DFT results

When the Ni_Al defect in ScAl₇N₈ (Cm) (atomically ordered alloy, substitution at the 2a Wyckoff site, 4 neighbouring N atoms, average site–N distance 1.91 Å, atoms exchanged with the pure elements) is calculated with HSE06 (remark: a hybrid suits this metal reservoir poorly; not checked against measurements), the formation energy (EF = Eg/2) is 3.83 eV, the lowest-formation-energy charge state at midgap is -1 e, the formation energy at the VBM for charge state +3 is 3.86 eV, the formation energy at the VBM for charge state +1 is 4.15 eV, the formation energy at the VBM for charge state 0 is 4.47 eV and the formation energy at the VBM for charge state -1 is 6.52 eV. We ran r2SCAN with HSE06 band edges on the Cu_Li defect in ferroelectric lithium tantalate (R3c) (chemical potentials referenced to the elemental phases) (remark: not checked against measurements) and found that its formation energy (EF = Eg/2) is 3.34 eV and its lowest-formation-energy charge state at midgap is 1 e. When the Sr_Hf defect in monoclinic hafnium oxide (P2₁/c) (chemical potentials referenced to the elemental phases) is calculated with HSE06 (remark: a hybrid suits this metal reservoir poorly; not checked against measurements), the formation energy (EF = Eg/2) is 4.88 eV, the lowest-formation-energy charge state at midgap is -2 e, the formation energy at the VBM for charge state 0 is 8.10 eV and the formation energy at the VBM for charge state -2 is 10.56 eV. We ran r2SCAN+rVV10 with HSE06 band edges on the W_In defect in indium antimonide-I (chemical potentials referenced to the elemental phases) (remark: an unsure finite-size correction; not checked against measurements) and found that its formation energy (EF = Eg/2) is 3.56 eV and its lowest-formation-energy charge state at midgap is 1 e. We ran HSE06 on the Ge_Si defect in zinc-blende silicon carbide (chemical potentials referenced to the elemental phases) (remark: not checked against measurements) and found that its formation energy (EF = Eg/2) is 1.36 eV, its lowest-formation-energy charge state at midgap is 0.00 e and its formation energy at the VBM for charge state 0 is 1.36 eV. We ran HSE06 on the Fᵢ defect in 2H-molybdenum diselenide (P6₃/mmc) (chemical potentials referenced to the elemental phases) (remark: a lower state may be missing; not checked against measurements) and found that its formation energy (EF = Eg/2) is -0.98 eV, its lowest-formation-energy charge state at midgap is -1 e and its formation energy at the VBM for charge state -1 is -0.28 eV. We ran rev-vdW-DF2 with HSE06 band edges on the Nᵢ defect in molybdenite (molybdenum disulfide) (P6₃/mmc) (chemical potentials referenced to the elemental phases) (remark: a lower state may be missing; not checked against measurements) and found that its formation energy (EF = Eg/2) is 2.29 eV and its lowest-formation-energy charge state at midgap is -1 e. We ran HSE06 on the Al_Cd defect in cubic cadmium sulfide (F-43m) (chemical potentials referenced to the elemental phases) (remark: not checked against measurements) and found that its formation energy (EF = Eg/2) is -1.58 eV, its lowest-formation-energy charge state at midgap is 1 e and its formation energy at the VBM for charge state +1 is -2.63 eV. We ran r2SCAN with HSE06 band edges on interstitial P in beta-Ga2O3 (C2/m) (with the pure elements as reservoirs) (remark: a lower state may be missing; an unsure finite-size correction; not checked against measurements) and found that its formation energy (EF = Eg/2) is 0.14 eV and its lowest-formation-energy charge state at midgap is 5 e. When H on Sb's site in AlSb (F-43m) (with the pure elements as reservoirs) is calculated with rev-vdW-DF2 with HSE06 band edges (remark: not checked against measurements), the formation energy (EF = Eg/2) is 2.71 eV and the lowest-formation-energy charge state at midgap is -1 e. When the Pb_W defect in tungstenite (tungsten disulfide) (P6₃/mmc) (chemical potentials referenced to the elemental phases) is calculated with r2SCAN+rVV10 with HSE06 band edges (remark: not checked against measurements), the formation energy (EF = Eg/2) is 6.53 eV and the lowest-formation-energy charge state at midgap is -1 e. We ran HSE06 on the Naᵢ defect in zinc-blende ZnSe (F-43m) (chemical potentials referenced to the elemental phases) (remark: a lower state may be missing; not checked against measurements) and found that its formation energy (EF = Eg/2) is -0.04 eV, its lowest-formation-energy charge state at midgap is 1 e and its formation energy at the VBM for charge state +1 is -1.25 eV. We ran HSE06 on the Siᵢ defect in tungsten trioxide (P2₁/c) (chemical potentials referenced to the elemental phases) (remark: a lower state may be missing; not checked against measurements) and found that its formation energy (EF = Eg/2) is -6.44 eV, its lowest-formation-energy charge state at midgap is 4 e and its formation energy at the VBM for charge state +4 is -12.67 eV. When interstitial Fe in ZrO2 (P42/nmc) (with the pure elements as reservoirs) is calculated with r2SCAN with HSE06 band edges (remark: a lower state may be missing; not checked against measurements), the formation energy (EF = Eg/2) is 2.04 eV and the lowest-formation-energy charge state at midgap is 2 e. We ran rev-vdW-DF2 with HSE06 band edges on the Na_Si defect in diamond cubic silicon (Fd-3m) (chemical potentials referenced to the elemental phases) (remark: not checked against measurements) and found that its formation energy (EF = Eg/2) is 3.65 eV and its lowest-formation-energy charge state at midgap is 0.00 e. We ran rev-vdW-DF2 with HSE06 band edges on the Niᵢ defect in wurtzite cadmium selenide (chemical potentials referenced to the elemental phases) (remark: a lower state may be missing; not checked against measurements) and found that its formation energy (EF = Eg/2) is 1.40 eV and its lowest-formation-energy charge state at midgap is 1 e. When the F_P defect in zinc-blende gallium phosphide (chemical potentials referenced to the elemental phases) is calculated with rev-vdW-DF2 with HSE06 band edges (remark: not checked against measurements), the formation energy (EF = Eg/2) is -0.97 eV and the lowest-formation-energy charge state at midgap is 0.00 e. We ran rev-vdW-DF2 with HSE06 band edges on the Ga_Pb defect in tetragonal lead titanate (P4mm) (chemical potentials referenced to the elemental phases) (remark: not checked against measurements) and found that its formation energy (EF = Eg/2) is 0.50 eV and its lowest-formation-energy charge state at midgap is 1 e. When interstitial Ar in zinc-blende GeSi (F-43m) (with the pure elements as reservoirs) is calculated with rev-vdW-DF2 with HSE06 band edges (remark: a lower state may be missing; not checked against measurements), the formation energy (EF = Eg/2) is 5.33 eV and the lowest-formation-energy charge state at midgap is 0.00 e. We ran r2SCAN with HSE06 band edges on Mo on Li's site in ferroelectric LiNbO3 (R3c) (with the pure elements as reservoirs) (remark: an unsure finite-size correction; not checked against measurements) and found that its formation energy (EF = Eg/2) is -0.80 eV and its lowest-formation-energy charge state at midgap is 5 e. We ran r2SCAN with HSE06 band edges on the Ag_Ge defect in diamond-cubic germanium (chemical potentials referenced to the elemental phases) (remark: an unsure finite-size correction; not checked against measurements) and found that its formation energy (EF = Eg/2) is 1.98 eV and its lowest-formation-energy charge state at midgap is -1 e. When the Naᵢ defect in trigonal tellurium (chemical potentials referenced to the elemental phases) is calculated with HSE06 (remark: an unsure finite-size correction; a lower state may be missing; not checked against measurements), the formation energy (EF = Eg/2) is -0.43 eV, the lowest-formation-energy charge state at midgap is 1 e and the formation energy at the VBM for charge state +1 is -0.79 eV. We ran r2SCAN with HSE06 band edges on Ga on B's site in zinc-blende BP (F-43m) (with the pure elements as reservoirs) (remark: not checked against measurements) and found that its formation energy (EF = Eg/2) is 2.03 eV and its lowest-formation-energy charge state at midgap is 0.00 e. When Ca on Si's site in Si2ON2 (Cmc21) (with the pure elements as reservoirs) is calculated with r2SCAN with HSE06 band edges (remark: not converged with the cell's size; not checked against measurements), the formation energy (EF = Eg/2) is 3.67 eV and the lowest-formation-energy charge state at midgap is -2 e. When the Sc_Nb defect in B-niobium pentoxide (C2/c) (chemical potentials referenced to the elemental phases) is calculated with r2SCAN with HSE06 band edges (remark: not checked against measurements), the formation energy (EF = Eg/2) is 0.93 eV and the lowest-formation-energy charge state at midgap is -2 e. When the Ga_Ge defect in rutile germanium dioxide (chemical potentials referenced to the elemental phases) is calculated with r2SCAN with HSE06 band edges (remark: not checked against measurements), the formation energy (EF = Eg/2) is 0.28 eV and the lowest-formation-energy charge state at midgap is -1 e. When the Pᵢ defect in β-silicon nitride (chemical potentials referenced to the elemental phases) is calculated with rev-vdW-DF2 with HSE06 band edges (remark: a lower state may be missing; not checked against measurements), the formation energy (EF = Eg/2) is 5.45 eV and the lowest-formation-energy charge state at midgap is 0.00 e. When Sn on Al's site in zinc-blende AlAs (F-43m) (with the pure elements as reservoirs) is calculated with r2SCAN with HSE06 band edges (remark: not checked against measurements), the formation energy (EF = Eg/2) is 1.26 eV and the lowest-formation-energy charge state at midgap is 1 e. When the Arᵢ defect in α-tin monoxide (P4/nmm) (chemical potentials referenced to the elemental phases) is calculated with HSE06 (remark: an unsure finite-size correction; a lower state may be missing; not checked against measurements), the formation energy (EF = Eg/2) is 4.94 eV, the lowest-formation-energy charge state at midgap is 0.00 e and the formation energy at the VBM for charge state 0 is 4.94 eV. We ran rev-vdW-DF2 with HSE06 band edges on the Cl_N defect in InAl₇N₈ (Cm) (atomically ordered alloy, substitution at the 2a Wyckoff site, 4 neighbouring Al atoms, average site–Al distance 1.94 Å, atoms exchanged with the pure elements) (remark: a lower state may be missing; not converged with the cell's size; not checked against measurements) and found that its formation energy (EF = Eg/2) is 1.84 eV and its lowest-formation-energy charge state at midgap is 2 e. When the P_O defect in C-type dysprosium oxide (chemical potentials referenced to the elemental phases) is calculated with r2SCAN with HSE06 band edges (remark: the guest's 4f shell is frozen; not checked against measurements), the formation energy (EF = Eg/2) is 6.69 eV and the lowest-formation-energy charge state at midgap is 1 e. When Ca on Y's site in cubic Y2O3 (Ia-3) (on the 8a site with 6 O neighbours at a mean 2.28 Å, with the pure elements as reservoirs) is calculated with HSE06 (remark: a lower state may be missing; a hybrid suits this metal reservoir poorly; not checked against measurements), the formation energy (EF = Eg/2) is 2.63 eV, the lowest-formation-energy charge state at midgap is -1 e, the formation energy at the VBM for charge state +2 is 4.12 eV, the formation energy at the VBM for charge state +1 is 4.31 eV, the formation energy at the VBM for charge state 0 is 4.84 eV and the formation energy at the VBM for charge state -1 is 5.46 eV.